Ba4MgTe5 [#139] / DFT (PBEsol) / elastic constant C13 11.30 GPa / elastic constant C33 77.67 GPa / elastic constant C44 11.05 GPa / Poisson's ratio (Hill average) 0.271 / longitudinal speed of sound in a polycrystal 3.308 km/s / transverse speed of sound in a polycrystal 1.853 km/s
AsO6SbSc2 [#160] / DFT (PBEsol) / elastic constant C13 49.46 GPa / elastic constant C33 98.09 GPa / elastic constant C44 22.58 GPa / Poisson's ratio (Hill average) 0.338 / longitudinal speed of sound in a polycrystal 5.459 km/s / transverse speed of sound in a polycrystal 2.701 km/s
LiScTe2 [#164] / DFT (PBEsol) / elastic constant C13 18.71 GPa / elastic constant C33 62.81 GPa / elastic constant C44 28.04 GPa / Poisson's ratio (Hill average) 0.215 / longitudinal speed of sound in a polycrystal 3.811 km/s / transverse speed of sound in a polycrystal 2.296 km/s
BeHg3S4 [#121] / HISS / elastic constant C13 62.50 GPa / elastic constant C33 95.24 GPa / elastic constant C44 36.50 GPa / Poisson's ratio (Hill average) 0.335 / longitudinal speed of sound in a polycrystal 3.979 km/s / transverse speed of sound in a polycrystal 1.982 km/s